Computed values

formula  system  method  H-Br internuclear distance for the bond formed in going from reactants to products [angstrom]  Mayer bond order of the H–Br bond formed in the reaction
entrance-channel complex of the gas-phase Ta(NH2)2Br3 + NH3 → Ta(NH2)3Br2 + HBr protolysis  singlet state  ωB97X-D3(BJ)  2.91  0.00